Formula & Symmetry & Case & Functional & Remark & Result \\
\hline
amorphous oxide with a metal composition of In:Ga:Zn = 3:2:1 & - & O atom (bonded to 1 In, 1 Ga and 1 Zn at 1.91 to 2.09 Å), melt-quench model no. 5, without defects & r2SCAN with semicore states & such values missed their lab check; a learned potential made the glass & C_Q(¹⁷O) 3.57 MHz \\
3C-SiC & F-43m & Fe on Si's site, 3C polytype, charge +1, spin 1/2, about D2d symmetry, nucleus: C with 1 Fe at 1.89 Å and 3 Si at 1.91 to 1.92 Å, 1.89 Å from the atom with the most spin, mean of 4 alike & HSE & the ground state is unsure; may be spin-contaminated & isotropic ¹³C hyperfine coupling constant -43.1 MHz; dipolar ¹³C hyperfine coupling constant T (A∥ = a$_{iso}$ + 2T) -11.3 MHz; spin density integrated over the atom's Voronoi cell -0.151 electrons; s-orbital spin population in the atom's PAW sphere -0.009 electrons; site-projected net spin of p character (PAW sphere) -0.092 electrons \\
a-Al$_{2}$O$_{3}$/a-InGa$_{3}$Zn$_{2}$O$_{8}$ stack & - & Ga vacancy with added H (charge 0; 1.5 Å into the amorphous InGa3Zn2O8 from the interface; nearest its centre are O at 1.0 Å, Zn at 1.2 Å and H at 1.7 Å) in a stack & PBEsol on HSE06 geometries & atoms' shifts narrowly missed their lab check; one small model of the interface; includes a wider rearrangement of the stack; atoms move off their sites & defect-induced initial-state ΔE$_{B}$(In 3d) for one atom at a distance of 3.0 Å from the defect center 0.12 eV; defect-induced initial-state ΔE$_{B}$(Ga 2p) for one atom at a distance of 3.0 Å from the defect center -0.15 eV; defect-induced initial-state ΔE$_{B}$(O 1s) for one atom at a distance of 3.1 Å from the defect center -0.04 eV; defect-induced initial-state ΔE$_{B}$(O 1s) for one atom at a distance of 3.3 Å from the defect center 1.85 eV; defect-induced initial-state ΔE$_{B}$(O 1s) for one atom at a distance of 3.5 Å from the defect center 0.50 eV; defect-induced initial-state ΔE$_{B}$(Al 2p) for one atom at a distance of 3.5 Å from the defect center -0.39 eV \\
gas-phase dissociative electron attachment e⁻ + Sb(OH)(OiPr)2 → Sb(OH)(OiPr) + OiPr⁻ & - & - & PBE0-D3(BJ)//ωB97X-D3(BJ) & not checked against measurements & thermochemical threshold at 0 K 1.59 eV \\
bare TiN(100) & - & F atom (bonded to Ti of the surface) of reacted hexafluorobutadiene (split into C4F5 (on Ti) and F (on Ti)), coverage 0.86 per nm² & r2SCAN ΔSCF on r2SCAN+rVV10 geometries & not checked against measurements; other products may be lower & ΔE$_{B}$(F 1s) + Φ(adsorbate-free surface), relative to gaseous C$_{4}$F$_{6}$ F bonded to C at 1.35 Å -7.06 eV; initial-state part of the F 1s shift (relative to F bonded to C in gaseous C4F6, F-C 1.35 Å, after adding the adsorbate-free surface's work function) -3.80 eV; final-state (screening) part of the F 1s shift (relative to F bonded to C in gaseous C4F6, F-C 1.35 Å, after adding the adsorbate-free surface's work function) -3.26 eV \\
Al & Fm-3m & randomly placed Ge atoms on Al sites, 5.8 per 100 lattice sites & GGA-PBEsol & - & g(E$_{F}$), electronic density of states per atom at the Fermi level 0.41 states/(eV atom) \\
interstitial Si near the interface of HfO2/SiO2 on Si(001) & - & 2.5 Å into the amorphous HfO2 from interface 2, the first interface of SiO2 with HfO2, bonded to 1 Hf + 3 O at charge +2, bonded to 1 Hf + 3 O at charge 0 & TASK & one site in one model; includes a wider rearrangement of the stack; not converged with the cell's size; the same calculation in HSE06 missed its lab check & defect effective U parameter centered on charge state +1 -0.50 eV \\
Al–F scission step Al(CH$_{3}$CH(CH$_{2}$)CH$_{3}$)3F* → Al(CH$_{3}$CH(CH$_{2}$)CH$_{3}$)3* + F* on the Al-terminated D023 ZrAl$_{3}$(110) slab & - & - & harmonic transition-state theory on rev-vdW-DF2 & this method missed its lab check on barriers; only an estimate, as no saddle converged; a reactant or product has no intact minimum & log10 of the rate constant of the forward reaction in s⁻¹ at 200 °C 4.3; log10 of the rate constant of the forward reaction in s⁻¹ at 300 °C 5.8; log10 of the rate constant of the forward reaction in s⁻¹ at 400 °C 6.9 \\
amorphous Ta$_{2}$O$_{5}$ surface with 4.7 OH groups per square nanometer & - & reaction O-H* + O-Hf(C5H5)(NMe2)2* → (O)2Hf(C5H5)(NMe2)* + HNMe2 (later ligand exchange; following O-H* + HfCp(NMe2)3 → O-Hf(C5H5)(NMe2)2* + HNMe2; the grafted Hf is bonded to one O of the surface), cell area 1.27 nm² & RPBE//r2SCAN+rVV10 & r2SCAN+rVV10 missed its lab check on barriers; a lower path may exist; one patch of a glass that a learned potential made; the starting surface has a lower form & activation energy 0.04 eV; reverse barrier from the adsorbed products 0.98 eV; overall ΔE‡ including the desorption step (greatest rise from any state to any that follows it) 0.08 eV \\
α-Ga2O3 (R-3c) with Ge on 3.12% of the Ga sites (1.3×10²¹ cm⁻³) & - & periodic array of neutral dopants, at the undoped r2SCAN lattice, no spin-orbit coupling & TASK on r2SCAN geometries & not checked against measurements & E$_{V}$(doped) − E$_{V}$(undoped) with the host cores aligned -0.039 eV; fraction of spectral weight preserved at the valence band edge 98 %; VBM weight on Ge 0.0 %; energy shift of the bottom of the conduction band on doping, with the cores of the host atoms lined up -0.171 eV; band-unfolding weight of the CBM state 98 %; Ge character at the bottom of the conduction band 4.3 % \\
fluorinated anatase TiO2(101), with 10.3 F per nm² & - & reaction TiH2* + 2 F* → Ti vacancy + TiH2F2(g) at a top Ti atom (originally bonded to 4 O and 2 F), 1.16 nm² cell & HSE06-D3(BJ)//r2SCAN+rVV10 & not checked against measurements; a state may be metastable & desorption energy of the etching product 4.47 eV \\
reaction Ir(EtCp)(chd)* + O* → Ir(EtCp)* + cyclo[CH(O)CHCH2CH2CHCH]* on Ir(211) precovered with 7.7 O per nm² & - & 1.82 nm² cell, chd: 1,3-cyclohexadiene & RPBE//rev-vdW-DF2 & an adsorbate's ring lies on the surface, and has nearly left its metal; the barrier may be too high, as the path starts above the reactants' lowest state; the path may rise further; only an estimate, as no saddle converged; further bonds break past the saddle & reaction barrier referenced to the separately adsorbed reactants 0.46 eV \\
ZrSiO$_{4}$ & I4$_{1}$/amd & substitutional hafnium on the silicon site (HfSi), dopant-favourable growth limit, (Δμ_Hf, Δμ_Si) = (-2.12, -0.02) eV with respect to the elements & r2SCAN with HSE06 band edges & not converged with the cell's size; not checked against measurements & defect formation energy at the valence band maximum (q = +3) 0.67 eV; defect formation energy at the valence band maximum (q = 0) 2.88 eV; formation energy (E$_{F}$ = E$_{g}$/2) 2.88 eV \\
single As vacancy near where HfO$_{2}$ meets the Ga-terminated (001) face of GaAs & - & 1.8 Å into the GaAs from interface 1, the upper cation-terminated (001) face of GaAs against HfO2, at a site bonded to 4 Ga, Fermi level at the VBM of GaAs, against grey As & r²SCAN & one site in one model; not checked against measurements & formation energy for a defect charge of +3 2.66 eV; formation energy for a defect charge of +2 2.79 eV; formation energy for a defect charge of +1 2.37 eV; formation energy for a defect charge of 0 2.97 eV; formation energy for a defect charge of -1 3.66 eV \\
the aqueous cleavage of the Si-Si bond of SiF3-SiH2OH (a cluster model of silicon) by F⁻ & - & 3 further explicit waters, etchant at 1 mol/L, an alternative to the lowest path found, associative path & ωB97M-V/SMD//B3LYP-D4 & this method missed its lab check & ΔG‡ at 25 °C (maximum rise in G from the reactants or any prior minimum) 83.7 kJ mol⁻¹ \\
amorphous oxide with a metal composition of In:Ga:Zn = 1:3:6 & - & In atom (neighbours O at 2.10, 2.13, 2.17 and 2.20 Å; H at 1.87 Å; nearest metal Ga at 3.24 Å; 1.86 Å from the defect) at an O vacancy holding one H (charge +1; as H on metal; the missing O was bonded to 3 In and 1 Zn; nearest metals In at 2.2 Å, In at 2.5 Å, Zn at 2.5 Å, In at 2.5 Å and In at 3.0 Å) & LAK ΔSCF on r2SCAN geometries & not checked against measurements; a learned potential made the glass; without the cell's charged background, about 0.2 eV higher per unit of positive charge & In 3d chemical shift in binding energy, referenced to the average of all In sites in the defect-free film 0.34 eV \\
initially bare ZrN(100), after adsorbing 9.5 I per nm² & - & reaction HI(g) → I(surface) + 1/2 H2(g), 0.84 nm² cell & r2SCAN+rVV10 & not checked against measurements & average ΔE of reaction over the coverage range from zero to the present coverage -1.49 eV \\
H at an interstitial site near the interface between (1-100)-oriented 4H-SiC and its SiO$_{2}$ overlayer & - & distance to interface 1 = 1.7 Å, in a-SiO$_{2}$, CN(O) = 1 at q = +1, CN(O) = 1 at q = -1 & HSE & one site in one model; its rebonding leaves an atom further out short of a bond; involves a charge that breaks a bond of the interface's own; the H stays a proton, with its electrons on the stack's own atoms; this method missed its lab check & +1/0 CTL referenced to the 4H-SiC VBM 1.08 eV; depth of the +1/0 charge transition level below the conduction band edge of 4H-SiC 2.06 eV; (+1/0) charge transition level above the VBM of amorphous SiO$_{2}$ 3.27 eV; trap depth below the conduction band of amorphous SiO$_{2}$, +1/0 transition 4.20 eV; 0/-1 CTL referenced to the 4H-SiC VBM 1.96 eV; depth of the 0/-1 charge transition level below the conduction band edge of 4H-SiC 1.18 eV \\
diamond (C) & - & magnesium-hydrogen pair (Mg$_\text{C}$–H$_\text{i}$), N↑ − N↓ equivalent to 1 μB at q = 0 and 0 μB at q = -1 & HSE & such values missed their lab check & E(q = 0, R$_{eq}$ of q = -1) − E(q = 0, R$_{eq}$ of q = 0) 0.12 eV; Huang–Rhys factor on the q = 0 potential energy surface, starting from the q = -1 structure 1.4; effective phonon energy at charge 0, 0/-1 configuration coordinate 87 meV; E(q = -1, R$_{eq}$ of q = 0) − E(q = -1, R$_{eq}$ of q = -1) 0.16 eV; Huang–Rhys factor on the q = -1 potential energy surface, starting from the q = 0 structure 1.6; effective phonon energy at charge -1, 0/-1 configuration coordinate 98 meV \\
2H-MoTe$_{2}$ (P63/mmc) with 12.5% of the Mo atoms replaced by V (1.6×10²¹ cm⁻³) & - & layered bulk, periodic dopants (q = 0), undoped r2SCAN+rVV10 cell, w/o SOC & LAK on r2SCAN+rVV10 geometries & not checked against measurements; its carriers are neither clearly free nor bound; the valence band edge is ill-defined & calculated VBM-referenced mean energy of the in-gap impurity band (IB) for minority spin 0.18 eV; calculated bottom of the in-gap minority-spin impurity band, measured from the valence band maximum 0.10 eV; calculated top of the spin-down (minority) in-gap impurity band, referenced to the valence band top 0.34 eV; percentage occupancy of the spin-down (minority) impurity band in the gap 3 %; V character of the minority-spin in-gap impurity band 18 %; fraction of the minority-spin in-gap impurity band localized on the nearest neighbors of V 15 % \\
monoclinic HfO$_{2}$ & P2$_{1}$/c & carbon-magnesium pair (CO–MgHf), charge -1, spin 1/2, on the O site with 3 Hf at a mean 2.08 Å, about C1 symmetry, nucleus: Mg with 6 O at 2.10 to 2.30 Å and 1 C at 2.34 Å, part of the defect, 2.34 Å from the atom with the most spin & DD-PBE0 on HSE06 geometries & this charge is never the stable one & e²qQ/h for ²⁵Mg 4.10 MHz; spin density integrated over the atom's Voronoi cell 0.011 electrons \\
reaction Ti(CH3)2Cp2* + H* → Ti(CH3)2(Cp)* + CpH* on Si-terminated TiSi(210) (axes b < c < a) & - & - & rev-vdW-DF2 & this method missed its lab check; the path may rise further; only an estimate, as no saddle converged & reaction barrier referenced to the separately adsorbed reactants 1.40 eV \\
wurtzite-type GaN with lithium substituted on 8.33% and phosphorus on 8.33% of the cation sites & - & unstressed, one Ga$_{40}$Li$_{4}$P$_{4}$N$_{48}$ SQS, +P to −P along the lowest unconstrained path located, 48 f.u. switched & r2SCAN+rVV10 & - & V/N$_{cation}$ at the transition state 22.64 Å³; c/a ratio at the transition state 1.643; calculated E$_{g}$ (at the transition state) 1.22 eV \\
gaseous 4-MeOC6H4NH2 & - & name: 4-methoxyaniline & binary-encounter-Bethe (BEB) theory on G0W0 levels//ωB97X-D3(BJ) & not checked against measurements & total electron impact ionisation cross-section at 50 eV 20.1 Å²; total electron impact ionisation cross-section at 70 eV 21.4 Å²; total electron impact ionisation cross-section at 100 eV 20.9 Å²; total electron impact ionisation cross-section at 200 eV 16.7 Å²; total electron impact ionisation cross-section at 500 eV 9.84 Å²; total electron impact ionisation cross-section at 1000 eV 5.98 Å² \\